DFT results

Compound; Symmetry; Case; Method; Remark; Result; measured
zinc blende ZnSe(110); -; 10.0 Å film; DFT-PBE; doubtful: it includes the strain energy of another functional's geometry; surface energy σ 0.4 J/m^2; surface energy 0.6 J/m² ((110) face, fracture energy, fracture experiments)
GeBiSbTe4; R3m; -; LAK; doubtful: it includes the strain energy of another functional's geometry; ΔEf 0.0 eV per atom; -
BiPt2Lu2Sb(11-20); R3m; 9.2 Å film; PET-OMAD-S (machine-learned potential); -; surface energy σ 1.1 J/m^2; -
MnBi2Te4; R-3m; sheet, 1 layer; PET-OMat-S+D3(BJ) (machine-learned potential); -; ΔEf -0.1 eV per atom; -